Within DFT (r2SCAN), tetragonal lead fluorobromide (P4/nmm) is found to have a modulus of rigidity of 17 GPa and an E of 45 GPa.
rhombohedral Sr2PrY2As4Br (R-3m) was studied in r²SCAN+rVV10, where its modulus of rigidity equals 37 GPa and its E equals 91 GPa.
orthorhombic RhIr3O8 (Cmmm) was studied in DFT (r2SCAN), where its modulus of rigidity equals 108 GPa and its E equals 287 GPa.
orthorhombic CoPt2RhO5 (Imm2) was studied in r²SCAN+U, where its modulus of rigidity equals 53 GPa and its E equals 147 GPa.